Calculations on CoTa(010) [Cmcm] (4.1-Å-thick slab) with r²SCAN yield a mean nearest-neighbour distance of 2.385 Å, a geometric slab thickness excluding atomic radii of 2.909 Å and a shortest interatomic distance of 2.327 Å.
With GGA-PBEsol, we obtain for a film, in (101) orientation, of Ta5W4Zn (parent-cubic {510} orientation, thickness of about 13 Å, with replacement of the outermost tantalum by hafnium) a work function φ of 3.89 eV.
Calculations on a neutral Sc monovacancy (V_Sc) (3-fold site) in InS4Sc6 [P2_1/m] (44-atom supercell, elemental reference states) with HSE (remark: doubtful: it includes the strain energy of another functional's geometry) yield an E_f of 1.65 eV.
With r2SCAN+SOC, we obtain for the (100) surface of SrRuSi3 [I4mm] (4.2 Å film) (remark: doubtful: it includes the strain energy of another functional's geometry) a surface energy per unit area of 1.12 J/m2.
Calculations on AtCoO6Sr(11-20) [P312] (5.2-Å-thick slab) with HSE yield a calculated lowest direct bandgap of 2.412 eV.
Calculations on a Ga substitutional on W (Ga_W) in nickel tungstate [P2/c] (1 of 4 replaced) with r2SCAN+rVV10 (remark: not the ground state) yield a total spin moment per cell of 5 μB and a maximum local spin moment of 1.582 μB.
With r2SCAN0, we obtain for a Si substitutional on As (Si_As) (site 1 of 2) in As2Ga5N2Sb [R3m] (1 of 8 replaced) (remark: doubtful) a calculated largest spacing between adjacent energy levels near the Fermi level of 0.207 eV, a calculated occupied-unoccupied gap of 0.000 eV, a total spin moment per cell of 0.250 μB and a maximum local spin moment of 0.048 μB.
Calculations on a neutral Mg-on-Pd antisite in MgPd2Ga [P4/mmm] (32-atom cell, from the pure elements) with GGA-PBEsol yield an E_f of 1.28 eV.
Calculations on strontium telluride(10-10) [P6_3/mmc] (4.0-Å-thick slab) with r²SCAN yield a valence band maximum below the vacuum level of 4.74 eV.
Calculations on a neutral Sc vacancy (3-fold site) in Sc3P2Bi [P63/mmc] (36-atom cell, from the pure elements) with r2SCAN+SOC yield an E_f of 3.59 eV.
Calculations on Ag3Cs4CuO4 [Fmm2] with r2SCAN+D3(BJ) yield an E_form of -0.91 eV atom⁻¹.
Calculations on a Re substitutional on W (Re_W) (next to 8 Al and 4 Cu) in Al10CoCuW4 [P4/mmm] (doped with 25% rhenium) with r²SCAN yield a density of states within about 0.4 eV of the Fermi energy of 0.292 states/eV per atom, a spin polarization near the Fermi level of -16.68 %, a total spin moment per cell of 2.369 μB and a maximum local spin moment of 1.622 μB.